- Cs2EuAt4 (I4/mmm): r²SCAN+rVV10 occupation n_5p per Cs atom 6.0, normalized first moment of the occupied Cs 5p projected density of states about the VBM -10.07 eV, occupation n_5d per Eu atom 1.4, normalized first moment of the occupied Eu 5d projected density of states about the VBM -5.09 eV, occupation n_4f per Eu atom 7.0, normalized first moment of the occupied Eu 4f projected density of states about the VBM -0.04 eV
- orthorhombic GaHfW (Pmmn, No. 59): r²SCAN occupation n_5d per Hf atom 3.0, mean energy of the filled hafnium 5d states measured from the Fermi level -1.92 eV, occupation n_5d per W atom 5.0, mean energy of the filled tungsten 5d states measured from the Fermi level -2.70 eV, occupation n_4s per Ga atom 1.1, mean energy of the filled gallium 4s states measured from the Fermi level -7.23 eV